Simulation summary

At the AM05 level, Pd₂Pt₃ in P3̄m1 (on the lattice of Pt3Au2) shows a density of states within about 0.2 eV of the Fermi level of 2.017 states/eV per atom.

At the r²SCAN level, Ni₄PdSc in F4̄3m (-3% uniaxial strain along [110]) shows a density of states within about 0.2 eV of the Fermi level of 1.052 states/eV per atom, an energy relative to the unstrained cell of 8.732 meV/atom and a uniaxial stress, positive in tension of -7.595 GPa.

According to r²SCAN, NbRu₃ in I4/mmm has a density of states within about 0.2 eV of the Fermi level of 1.003 states/eV per atom, a mean Fermi velocity of 4.697 10⁵ m/s, a Drude plasma energy (mean over directions) of 7.209 eV, a Drude plasma energy (in the basal plane) of 7.096 eV, a Drude plasma energy (along c) of 7.429 eV and a resistivity times mean free path, ρλ (mean over directions) of 5.689 10⁻¹⁶ Ω m².

At the vdW-DF3-opt2 level, HfZn2 in P-3m1 shows a density of states within about 0.2 eV of the Fermi level of 0.368 states/eV per atom.